First-principles data

the third transition state in the aqueous oxidation of the Ga-P bond of Ga(OH)2(H2O)-PH2 (a cluster model of GaP) by HO2⁻, 3 further explicit waters, etchant at 1 mol/L, multistep oxidation; at this point: Ga-O forms, Ga-P breaks and 2 H transfers / ωB97M-V/SMD//B3LYP-D4 / WBI(Ga–P_leaving) 0.54 / IAO charge on the central Ga atom 1.12 e / IAO partial charge of the leaving phosphorus atom 0.80 e / Wiberg index for the partially formed Ga-O bond 0.43
bare Cu(111), reaction BuPO3H2 → C4H10O3P* + H* (by C-H scission; BuPO3H2 = butylphosphonic acid), 1.48 nm² cell, gas at 10 Pa / transition-state theory on rev-vdW-DF2//r²SCAN+rVV10 (remark: this method missed its lab check on sticking probabilities; with estimated vibrations) / log10 of the forward rate constant from the adsorbed state (s⁻¹) at 250 °C -0.9
gaseous triisopropoxooxovanadium (VO(OiPr)3), V atom (bonded to 4 O), isolated molecule / PBEsol ΔSCF on r²SCAN+rVV10 geometries (remark: its lab check passed, but lacked some of these elements; less sure for a transition metal in a compound) / EB(V 2p3/2) − EB(V 2p3/2 of gaseous VOCl3, site bonded to O and 3 Cl) -2.04 eV
all-amorphous SiO2-on-InGaZnO4 stack, Zn atom (bonded to 5 O at 1.99 to 2.18 Å; 2.0 Å into the amorphous InGaZnO4 from the interface) in a stack / r²SCAN ΔSCF on HSE06 geometries (remark: atoms' shifts narrowly missed their lab check; one small model of the interface) / ΔBE(Zn 2p) vs. the amorphous InGaZnO4 interior mean 0.30 eV
gaseous Fe(C2H4)(CO)3, name: tricarbonyl(ethylene)iron / r²SCAN-D4//ωB97X-D3(BJ) (remark: not checked against measurements; a ground state's spin is unsure) / ionisation energy (vertical) 7.95 eV / IP_ad 7.66 eV / vertical first electron affinity 1.59 eV / adiabatic electron affinity (EA_a) 2.32 eV
isolated F⁰–Ta⁰ atom pair, lowest-energy electronic state found / scalar-relativistic r²SCAN / gap from the lowest to the next electron configuration found with the atoms 1.2 Å apart 0.81 eV / gap from the lowest to the next electron configuration found with the atoms 1.3 Å apart 0.82 eV / gap from the lowest to the next electron configuration found with the atoms 1.4 Å apart 0.84 eV / gap from the lowest to the next electron configuration found with the atoms 1.5 Å apart 0.81 eV
ZrN (Fm-3m), Li on Zr's site, rich limits set by the pure elements or spontaneous vacancies, ignoring other compounds / r²SCAN (remark: not checked against measurements) / heat of solution of bulk lithium at the Zr-rich limit 0.62 eV / heat of solution of bulk lithium at the N-rich limit -1.60 eV
bare Rh(111), S atom (in OS; bonded to O, and to 3 Rh of the surface) of reacted SOCl2 (split into OS (on Rh) and 2 × Cl (on Rh)), coverage 1.01 per nm² / RPBE ΔSCF on r²SCAN+rVV10 geometries (remark: not checked against measurements; other products may be lower) / S 2p3/2 core-electron binding energy shift (ΔCEBE) relative to S attached to O and 2 Cl in an isolated SOCl2 molecule, after adding the adsorbate-free slab's work function -5.19 eV
breakup of surface-bound CHC into adsorbed CH and a C adatom on the (0001) face of ruthenium already carrying 3.9 nitrogen atoms per square nanometer, slab cell with a surface area of 1.02 nm² / RPBE//rev-vdW-DF2 (remark: not checked against measurements; the layer rearranges into a higher form than its reference, and a lower one may exist; the search may have missed a lower arrangement of the layer) / reaction energy E_rxn, non-interacting separate adsorbates 0.32 eV
Al-terminated θ-CuAl2(110) / MnP-type NiSi(010) junction, written bottom/top, 4:3 surface unit cells matched, mismatch strain up to 2.5%, each crystal twisted by 13° from the previous one (close-packed rows) / LAK + Landauer transport (remark: the same calculation in r2SCAN missed its lab check on sharp joins of pure metals; an idealized interface; may not be converged) / specific resistance 1.77 fΩ m² / mean probability of reflection for electrons arriving from the underlying CuAl2 65.0 % / mean electron reflection probability for incidence from the upper NiSi 43.2 % / Landauer conductance per unit cross-sectional area 0.3066 ×10¹⁵ S/m²
a-InGaZnO4 (cooling rate 270 K/ps), O atom (bonded to 1 In, 1 Ga and 1 Zn; to 1 In, 1 Ga and 2 Zn without the defect; 3.05 Å from the defect) at an O vacancy (charge +2; the missing O was bonded to 1 In and 2 Zn; nearest metals Zn at 1.9 Å, Zn at 2.3 Å, In at 2.4 Å, Zn at 3.3 Å and In at 3.3 Å) / LAK on r²SCAN geometries (remark: such values missed their lab check; a learned potential made the glass) / ¹⁷O C_Q -4.98 MHz
bare W(110), (cyclopentadienyl)tris(dimethylamido)hafnium adsorbed on a full inhibitor layer of methanethiol (bound by MeSH → CH3S* + ½ H2; 8.1 per nm²), 1.48 nm² cell / r²SCAN+rVV10 / minimum molecule–inhibitor H–H distance 2.19 Å / precursor Hf height above the top non-hydrogen atom of the undisturbed layer 4.1 Å / Q_Bader(adsorbate) 0.00 e
Pca2₁ Hf0.5Zr0.5O2 with 18.8% Dy on cation sites, compensated by vacancies on 4.69% of O sites, zero external stress, random alloy modelled by one Hf13Zr13Dy6O61 SQS / r²SCAN+rVV10 (remark: not checked against measurements; the polar phase is strongly distorted; a more distorted form of the stress-free polar phase is lower) / mean optical dielectric constant 4.69
SiBrI(ads) → SiBr(ads) + I(ads) on Si-terminated Mo3Si(110) / rev-vdW-DF2 / breaking Si-I bond distance at the TS 3.00 Å / imaginary frequency of the transition state (magnitude, rigid slab) 112 cm-1 / net Bader charge of the adsorbate at the transition state -0.39 e / ZPVE correction to the forward barrier height -0.01 eV
aluminum nitride (AlN) (F-43m, #216), 1/2[110](001) slip, glide plane in the 1.09 Å interlayer gap / LDA on r²SCAN geometries (remark: not checked against measurements) / unstable SFE with out-of-plane relaxation only 5148 mJ/m²
a-SiBCN (8 at.% H, Si28B24N54C8H10 supercell), one triplet O2 molecule / transition-state theory on PBE0-D3(BJ) on r²SCAN+rVV10 geometries (remark: not checked against measurements; the glass is a bond-switching model; the search can miss sites where the gas takes an electron or reacts; may hold only below about 10^5 Pa; for the intact gas, which may also react with the glass; may be too low, as a cell with no path isn't counted; uncertain by an order of magnitude or more; a real film may be far more permeable; in some cells another electronic state may be lower, or the gas reacts beyond the saddle, or counted from a lower form of the glass, or the gas is partly an ion, which semilocal DFT favours, or some of the gas's spin passes to the glass) / log10 permeability in mol/(m s Pa) at 25 °C (dilute-gas limit, median of 4 cells) -36.8